Computed values

Cu₃AgCa₂P₄ in P4̄m2, No. 115, Sb_{P} center (site 3 of 3), 25% Sb | DFT (LDA) | reflectivity at 589 nm 43.18 % | extinction coefficient at 589 nm 2.236 | 193 nm refractive index 1.468 | extinction coefficient at 193 nm 1.948
AgAlS2 in P3m1, Ca substituting for Ag, 25% Ca | MN15-L | reflectivity at 589 nm 13.66 % | 589 nm refractive index 2.165 | extinction coefficient at 589 nm 0.114 | 193 nm refractive index 2.740 | extinction coefficient at 193 nm 1.268
FeCd6 in Cmcm | mBEEF | reflectivity at 589 nm 70.07 % | 589 nm refractive index 2.922 | extinction coefficient at 589 nm 4.866 | 193 nm refractive index 0.358 | extinction coefficient at 193 nm 1.628
VZrB₄ in P6/mmm, No. 191, Hf_{Zr} center, 1 in 4 | revTPSS | reflectivity at 589 nm 51.34 % | 589 nm refractive index 2.676 | extinction coefficient at 589 nm 2.913 | 193 nm refractive index 2.213 | extinction coefficient at 193 nm 1.676